DFT results

[r²SCAN+rVV10] ZnGeSe₂ [P3m1]: Pugh's ratio B/G = 1.96, speed of longitudinal sound waves = 4.06 km s⁻¹, v_t = 2.24 km s⁻¹, average sound velocity = 2.49 km s⁻¹, Debye characteristic temperature = 260 K, minimum lattice thermal conductivity κ_min = 0.58 W/(m·K)